First-principles data

At the PET-MAD-S 1.6 (machine-learned potential) level, alpha-NbO₂ (space group I4₁/a, no. 88) (P = 3 GPa) shows a lowest optical phonon frequency at Γ (imaginary shown as negative) of 55.03 cm-1.